| compound | symmetry | system | functional | remark | result |
|---|---|---|---|---|---|
| rhombohedral AgCuAl2 | R3m | +2% biaxial strain in the (11-20) plane, other dimensions held | EAM (force field) | - | elastic strain energy 8.887 meV/atom; avg. in-plane stress (+ = tension) 4.239 GPa |
| monoclinic BeCd4Se2Te3 | Cm | +2% uniaxial strain along [001] | PBEsol | - | elastic strain energy 1.144 meV/atom; uniaxial stress (tension positive) 0.679 GPa |
| cubic MnZn | Pm-3m | +1% biaxial strain in the (110) plane | r²SCAN | doubtful | elastic strain energy 1.982 meV/atom; avg. in-plane stress (+ = tension) 2.134 GPa |
| orthorhombic In7NP3As3 | Imm2 | +0.75% biaxial strain in the (001) plane | GFN1-xTB (tight binding) | - | elastic strain energy 0.594 meV/atom; avg. in-plane stress (+ = tension) 0.500 GPa |
| orthorhombic Ta3VO10 | Amm2 | -0.8% biaxial strain in the (001) plane | PBEsol | - | elastic strain energy 1.110 meV/atom; avg. in-plane stress (+ = tension) -1.381 GPa |
| rhombohedral Cs2O | R-3m | -2% biaxial strain in the (0001) plane | LDA | - | elastic strain energy 2.968 meV/atom; avg. in-plane stress (+ = tension) -0.835 GPa |
| Si3GeO8 | R-3 | +3% biaxial strain in the (0001) plane | CHGNet 0.3.0 (machine-learned potential) | - | elastic strain energy 14.18 meV/atom; avg. in-plane stress (+ = tension) 7.885 GPa |
| trigonal Al4Te2SeS | P3m1 | +1.5% biaxial strain in the (0001) plane | PBE+D3 | - | elastic strain energy 3.485 meV/atom; avg. in-plane stress (+ = tension) 1.336 GPa |
| Ga3AsP2O12 | C2 | +1.6% biaxial strain in the (100) plane, other dimensions held | MACE-MPA-0+D3(BJ) (machine-learned potential) | - | elastic strain energy 1.868 meV/atom; avg. in-plane stress (+ = tension) 1.351 GPa |
| rhombohedral CdTi2SnO6 | R3 | +1.8% shear strain between [0001] and [11-20] | SevenNet-0 (machine-learned potential) | - | elastic strain energy 0.290 meV/atom; shear stress τ 0.386 GPa |
| rhombohedral KCd4P3 | R-3m | -1.5% biaxial strain in the (0001) plane | PBEsol+D3(BJ) | - | elastic strain energy 4.214 meV/atom; avg. in-plane stress (+ = tension) -2.066 GPa |
| tetragonal ordered Hf0.25Zr0.75O2 | I-42m | +1% uniaxial strain along [110] | PET-MAD-S 1.6 (machine-learned potential) | - | elastic strain energy 0.957 meV/atom; uniaxial stress (tension positive) 2.608 GPa |
| tetragonal In2GaScN4 | I-4 | +2.4% biaxial strain in the (100) plane, other dimensions held | PBEsol | - | elastic strain energy 14.85 meV/atom; avg. in-plane stress (+ = tension) 6.931 GPa |
| rhombohedral TiSi6C7 | R3m | +0.75% biaxial strain in the (0001) plane | MACE-MPA-0 (machine-learned potential) | - | elastic strain energy 1.878 meV/atom; avg. in-plane stress (+ = tension) 3.633 GPa |
| I-AuBr | - | -1% biaxial strain in the (110) plane | PET-OMat-S+D3(BJ) (machine-learned potential) | - | elastic strain energy 0.222 meV/atom; avg. in-plane stress (+ = tension) -0.125 GPa |
| MgPb2TeO6 | Fm-3m | +1% biaxial strain in the (001) plane | CHGNet 0.3.0 (machine-learned potential) | - | elastic strain energy 1.270 meV/atom; avg. in-plane stress (+ = tension) 1.549 GPa |
| spinel MgGa2O4 | Fd-3m | -2% biaxial strain in the (001) plane | SevenNet-0 (machine-learned potential) | - | elastic strain energy 4.735 meV/atom; avg. in-plane stress (+ = tension) -3.624 GPa |
| trigonal ordered Mg0.5Cd0.5S | P3m1 | +3% uniaxial strain along [11-20] | PBE | - | elastic strain energy 3.249 meV/atom; uniaxial stress (tension positive) 1.477 GPa |
| SiSn | Pmma | -2.4% biaxial strain in the (001) plane, other dimensions held | GFN1-xTB (tight binding) | - | elastic strain energy 16.21 meV/atom; avg. in-plane stress (+ = tension) -4.236 GPa |
| rock-salt MgO | - | -1.5% biaxial strain in the (111) plane | PBEsol | - | elastic strain energy 5.689 meV/atom; avg. in-plane stress (+ = tension) -6.331 GPa |
| hexagonal close-packed Li | - | +2% uniaxial strain along [11-20] | MEAM (force field) | - | elastic strain energy 0.313 meV/atom; uniaxial stress (tension positive) 0.222 GPa |
| galena (PbS) | Fm-3m | +0.75% biaxial strain in the (001) plane | optB86b-vdW | - | elastic strain energy 1.240 meV/atom; avg. in-plane stress (+ = tension) 1.107 GPa |
| O3-NaRhO2 | R-3m | +0.75% biaxial strain in the (0001) plane | PBE | - | elastic strain energy 1.157 meV/atom; avg. in-plane stress (+ = tension) 2.180 GPa |
| rhombohedral ordered Mo0.25W0.75S2 | R3m | -2.25% biaxial strain in the (0001) plane | LDA | - | elastic strain energy 17.68 meV/atom; avg. in-plane stress (+ = tension) -7.717 GPa |
| LiLaV2O7 | I-4m2 | +1% uniaxial strain along [110] | PBEsol | - | elastic strain energy 0.796 meV/atom; uniaxial stress (tension positive) 1.984 GPa |
| monoclinic HfZrGe4Si2O16 | C2/m | -2.25% biaxial strain in the (001) plane | SCAN | doubtful: it includes the strain energy of another functional's geometry | elastic strain energy 9.925 meV/atom |
| monoclinic Al4GaP4Sb | Cm | -1.5% biaxial strain in the (001) plane | PET-OMAD-S (machine-learned potential) | - | elastic strain energy 3.374 meV/atom; avg. in-plane stress (+ = tension) -1.698 GPa |
| SnGe7 | Pmm2 | +1.6% biaxial strain in the (001) plane | GFN1-xTB (tight binding) | - | elastic strain energy 4.397 meV/atom; avg. in-plane stress (+ = tension) 1.778 GPa |
| rhombohedral Li4AuCuSb2 | R3m | +3% biaxial strain in the (0001) plane | optB88-vdW | - | elastic strain energy 11.68 meV/atom; avg. in-plane stress (+ = tension) 3.399 GPa |
| trigonal ordered In0.5Al0.5N | P3m1 | -1% biaxial strain in the (10-10) plane | PET-MAD-S 1.6 (machine-learned potential) | - | elastic strain energy 2.657 meV/atom; avg. in-plane stress (+ = tension) -3.373 GPa |
| tetragonal Ba2TiVO6 | P4/mmm | +1% uniaxial strain along [001] | SevenNet-0 (machine-learned potential) | - | elastic strain energy 0.531 meV/atom; uniaxial stress (tension positive) 1.090 GPa |
| Ga3PAs2 | P3m1 | +2.25% shear strain between [1-100] and [0001] | PET-OMat-S (machine-learned potential) | - | elastic strain energy 1.291 meV/atom; shear stress τ 0.820 GPa |